Computed values

r²SCAN with spin–orbit coupling predicts that conduction electrons in Ca3AsN [Pm-3m] (remark: The undoped crystal's own electrons and holes change the coefficient by 10 μV/K or more up to 10¹⁸ per cm³ at 900 K, and the second set's often at heavier doping and lower temperature too. Those values hang on the gap, and on giving electrons and holes the same relaxation time. r2SCAN usually makes a gap too narrow. HSE06 gives these bands a gap of 1.44 eV) has a Seebeck coefficient at 900 K (doping 1e+18 per cm³) of -576 μV/K, a Seebeck coefficient at 900 K (doping 1e+19 per cm³) of -391 μV/K, a Seebeck coefficient at 900 K (doping 1e+20 per cm³) of -204 μV/K and a Seebeck coefficient at 900 K (doping 1e+21 per cm³) of -72 μV/K.

r2SCAN gives SnAs2O4 [P21/c] a vibrational free energy (50 K) of 59 meV/atom, a vibrational free energy (100 K) of 56 meV/atom, a vibrational free energy (200 K) of 42 meV/atom, a vibrational free energy (298 K) of 19 meV/atom, a vibrational free energy (600 K) of -85 meV/atom and a vibrational free energy (1000 K) of -280 meV/atom.